Simulation summary

formula	symmetry	functional	shear modulus G [GPa]	Young modulus [GPa]
Sr3Ge2O7	No. 139	DFT-r2SCAN	96	237